Simulation summary

Calculations on Pd substituting for Ge (site 1 of 2) in ZrTiGe2O8 (Cmm2) (1 in 4) with RS-DDH yield a calculated widest gap near the Fermi level of 2.866 eV and a calculated gap between filled and empty levels of 2.866 eV.
With M05-2X, we obtain for a neutral Bi vacancy in YCd2BiO6 (R3) (40-atom cell) a calculated widest gap near the Fermi level of 4.444 eV, a calculated gap between filled and empty levels of 4.444 eV, a net spin moment of the cell of 5 μB and a largest spin moment on one atom of 0.734 μB.